[DFT-HSE06] AgCuBrCl2 (space group P-1): calculated band gap = 2.03 eV
[DFT-r2SCAN] La12Co6Sn (space group #204): calculated band gap = 0.00 eV
[DFT-HSE06] K2PtAs2Se6 (space group #147): calculated band gap = 1.30 eV
[DFT-HSE06] CuMnTeO6 (space group #102): calculated band gap = 0.99 eV
[DFT-r2SCAN] Li7AsN4 (space group #137): calculated band gap = 3.42 eV
[DFT-HSE06] Rb2CdZn2S4 (space group C2/m): calculated band gap = 3.01 eV
[DFT-HSE06] CaIrO3-type sodium nickel fluoride: calculated band gap = 6.30 eV
[DFT-HSE06] C14H12InN5O8 (space group #41): calculated band gap = 4.29 eV